1. α-quartz SiO2(10-10) with 7.6 vicinal silanols per nm², etch step (*O)SiF3 + HF(g) → *OH + SiF4(g) (HF breaking the last Si-O back bond; once the site has reacted with 2 HF), 1.31 nm² cell: r²SCAN+rVV10 length of the new O-H bond in the product 0.97 Å